Within r2SCAN+rVV10, Sr3CaRh [C2221] is found to have an interband imaginary permittivity ε″ at 3 eV of 4.6 and an interband imaginary permittivity ε″ at 5 eV of 1.8.
Within r²SCAN, Nb₂IrB₂ [Immm, no. 71] is found to have an interband imaginary permittivity ε″ at 3 eV of 17 and an interband imaginary permittivity ε″ at 5 eV of 13.
Hf₄Cu₂Zn₅ [P2/m, no. 10] was studied in r²SCAN, where its interband imaginary permittivity ε″ at 3 eV equals 11 and its interband imaginary permittivity ε″ at 5 eV equals 8.1.
Within r²SCAN, Pd₅SnSi [P4/mmm, no. 123] is found to have an interband imaginary permittivity ε″ at 0.5 eV of 19, an interband imaginary permittivity ε″ at 0.75 eV of 70, an interband imaginary permittivity ε″ at 1 eV of 83, an interband imaginary permittivity ε″ at 1.25 eV of 45, an interband imaginary permittivity ε″ at 1.5 eV of 34 and an interband imaginary permittivity ε″ at 2 eV of 20.
C14 Laves phase DyOs₂ was studied in r²SCAN, where its interband imaginary permittivity ε″ at 3 eV equals 20 and its interband imaginary permittivity ε″ at 5 eV equals 11.
Cu₈In₃Sn [P3m1, no. 156] was studied in r²SCAN, where its interband imaginary permittivity ε″ at 3 eV equals 11 and its interband imaginary permittivity ε″ at 5 eV equals 6.6.
ScGaAl [P6₃/mmc, no. 194] was studied in r²SCAN, where its interband imaginary permittivity ε″ at 0.5 eV equals 22, its interband imaginary permittivity ε″ at 0.75 eV equals 23, its interband imaginary permittivity ε″ at 1 eV equals 31, its interband imaginary permittivity ε″ at 1.25 eV equals 31, its interband imaginary permittivity ε″ at 1.5 eV equals 27 and its interband imaginary permittivity ε″ at 2 eV equals 19.
La₂Ru₂Ga₂B [C2/m, no. 12] was studied in r²SCAN, where its interband imaginary permittivity ε″ at 3 eV equals 14 and its interband imaginary permittivity ε″ at 5 eV equals 7.5.
NiRhPtSn [F-43m] was studied in r²SCAN, where its interband imaginary permittivity ε″ at 3 eV equals 12 and its interband imaginary permittivity ε″ at 5 eV equals 7.6.
Within r²SCAN, ZrPt₅Au₂ [Fmmm, no. 69] is found to have an interband imaginary permittivity ε″ at 0.5 eV of 78, an interband imaginary permittivity ε″ at 0.75 eV of 50, an interband imaginary permittivity ε″ at 1 eV of 45, an interband imaginary permittivity ε″ at 1.25 eV of 44, an interband imaginary permittivity ε″ at 1.5 eV of 42 and an interband imaginary permittivity ε″ at 2 eV of 35.
BaAgAu₃ [Cmcm, no. 63] was studied in r²SCAN, where its interband imaginary permittivity ε″ at 0.5 eV equals 18, its interband imaginary permittivity ε″ at 0.75 eV equals 22, its interband imaginary permittivity ε″ at 1 eV equals 31, its interband imaginary permittivity ε″ at 1.25 eV equals 35, its interband imaginary permittivity ε″ at 1.5 eV equals 27 and its interband imaginary permittivity ε″ at 2 eV equals 14.
Within r2SCAN+rVV10, NbPd₃Se₄ [P4̄3m, no. 215] is found to have an interband imaginary permittivity ε″ at 0.5 eV of 35, an interband imaginary permittivity ε″ at 0.75 eV of 13, an interband imaginary permittivity ε″ at 1 eV of 5.7, an interband imaginary permittivity ε″ at 1.25 eV of 6.8, an interband imaginary permittivity ε″ at 1.5 eV of 14 and an interband imaginary permittivity ε″ at 2 eV of 3.6.